Calculated properties

## TlZn2GaTe4 (Ama2)
r²SCAN results
E$_{f}$: -0.45 eV/atom

## PrGaAl intermetallic (P-6m2, no. 187)
r²SCAN results
E$_{f}$: -0.69 eV/atom